Within PBEsol, orthorhombic Ba6Zn2HgIn3 in #71 is found to have an average distance d_avg from Hg to the 8 nearest atoms of 3.574 angstrom.